Simulation summary

1. zirconium(IV) silicate (#141), substitutional N impurity at the O site, charge +3, spin 1, about C1 symmetry, nucleus: O with 1 N at 1.29 Å, 1 Si at 1.77 Å and 1 Zr at 2.71 Å, 1.29 Å from the atom with the most spin: PBEsol on HSE06 geometries (remark: this charge is never the stable one; a lower, rearranged state exists) isotropic hyperfine interaction with the oxygen-17 nucleus -8.43 MHz, ¹⁷O anisotropic hfi parameter (A∥ − a)/2 13.8 MHz, ¹⁷O nuclear quadrupole coupling e²Qq/h -8.88 MHz, net spin within the atom's Voronoi cell 0.321 electrons
2. HfZrO4 (Pc), Mg on Hf's site next to Ta on Hf's site, polar orthorhombic phase, Hf and Zr in alternate (001) planes, charge -2, spin 1/2, about C1 symmetry: PBEsol on HSE06 geometries combined contribution of all hafnium atoms to the net spin magnetisation 0.03 electrons, combined contribution of all magnesium atoms to the net spin magnetisation 0.00 electrons, combined contribution of all oxygen atoms to the net spin magnetisation 0.26 electrons, combined contribution of all tantalum atoms to the net spin magnetisation 0.54 electrons, combined contribution of all zirconium atoms to the net spin magnetisation 0.18 electrons
3. insertion InF3(g) + GeH2(g) → In(GeH2F)F2(g): PBE0-D3(BJ)//ωB97X-D3(BJ) molar reaction enthalpy Δ_rH at T = 298 K -253.9 kJ mol⁻¹
4. niobium diboride (#191), migration of the Pd interstitial: optB86b-vdW on r2SCAN geometries (remark: not checked against measurements) in-plane migration barrier, (001) plane 3.57 eV, upper bound on the migration barrier for three-dimensional diffusion 3.64 eV, transition-state solution energy of Pd, highest saddle, vs. elemental bulk Pd 10.29 eV, energy of the true interstitial relative to the lowest-energy configuration, in which it occupies a host site 3.44 eV, E_m for the direct interstitial mechanism, solute never residing on a host site 0.14 eV
5. diffusion of the interstitial F along the Σ5 (310)[001] symmetric tilt grain boundary in fluorite CoSi2: RPBE (remark: not checked against measurements; some host atoms leave their sites in the lowest form) energy barrier to migration along [001] 1.66 eV, energy barrier to migration along [1-30] 1.66 eV, lowest activation energy for migration along the boundary minus that in the bulk 0.30 eV, migration barrier in the easiest direction minus the bulk's, plus the segregation energy -1.06 eV
6. MgF2 (110), ligand transfer F* + Sn(acac)2 → acac* + SnF(acac), which hands acac to a top Mg atom (originally bonded to 5 F), A = 1.58 nm² per surface cell: ωB97M-V//r2SCAN+rVV10 (remark: r2SCAN+rVV10 missed its lab check on barriers; a lower path may exist; crowded by its periodic images; the saddle may be that of another motion) forward activation barrier from an intermediate state 0.90 eV, transition state energy with respect to the separated reactants -0.96 eV, reverse reaction barrier with an intermediate as the initial state 0.45 eV
7. Al3Pt2 (#164), free-standing (10-10) nanofilm (thickness 0.8 nm), 7 atomic layers thick, Al-terminated top and bottom, current in the [1-210] direction at 300 K: RPBE on rescaled r2SCAN geometries (remark: not checked against measurements) ballistic conductance normalised to width 2.77 G₀/nm, ballistic electrical conductance divided by cross-section area 0.264 ×10¹⁵ S/m², ratio of ballistic conductance per cross-sectional area to that of the bulk 0.558, conductivity relative to bulk at the same constant relaxation time 0.443
8. wurtzite aluminium nitride, pair made of a substitutional Si impurity at the Al site and a N vacancy, μ_tot(q = +2) = 0 μB, μ_tot(q = +1) = 1 μB: DFT-HSE06 (remark: the pair isn't bound at some charges) transition level ε(+2/+1) measured from the VBM 3.15 eV, transition level ε(+2/+1) measured down from the CBM 2.45 eV
9. [Cr(H2O)6]³⁺ + C2H7NO ⇌ [Cr(C2H8NO)(OH)(H2O)4]³⁺ + H2O in water, ligand, in any protonation state: ethanolamine: ωB97M-V/SMD//B3LYP-D4 with no outer waters (remark: this method missed its lab check; the method's mean absolute error on like measurements is 9.3 log units) log K for binding at 25 °C 10.2, standard Gibbs free energy of reaction at 25 °C -58.5 kJ mol⁻¹
10. Ir(Me-amd)(CO)2 + HI → IrI(CO)2 + HMe-amd (gas phase), HMe-amd: N,N'-dimethylacetamidine, Me-amd: N,N'-dimethylacetamidinate: ωB97X-D3(BJ) Ir-I bond length in the first product (bond formed by the reaction) 2.52 Å, BO_Mayer(Ir–I) of the new bond in product 1 1.04, net atomic charge of Ir in the first product by Hirshfeld partitioning 0.05 e, newly formed H–N bond distance in product 2 1.00 Å, H–N Mayer bond order in the second product (new bond) 0.97
11. alpha-quartz silicon(IV) oxide (#154), pair made of a substitutional C impurity at the Si site and interstitial Cu, charge 0, C1 symmetry, atom: the defect's C, with 2 O and 1 Cu as neighbours: DFT-r2SCAN single-atom spring constant k_max along the stiffest direction with all other atoms clamped 56.8 eV/Å², on-site IFC (intermediate axis, other atoms fixed) 52.8 eV/Å², on-site force constant along the softest direction (all other atoms fixed) 5.70 eV/Å²
12. P6_3mc InN with a substitutional Si_In concentration of 8.9×10²⁰ cm⁻³ (2.78% of In sites), periodic neutral impurities, r2SCAN lattice of the undoped host, spin-orbit coupling neglected: HSE06 on r2SCAN geometries (remark: not checked against measurements) v_doped/v_undoped (band velocity at the Fermi surface, supercell folding corrected) 1, spectral weight of the band crossing E_F after unfolding 95 %, projection of the band onto Si atoms at the Fermi surface 0.7 %, fraction of the band on the replaced host atom prior to doping, at the Fermi surface 1.1 %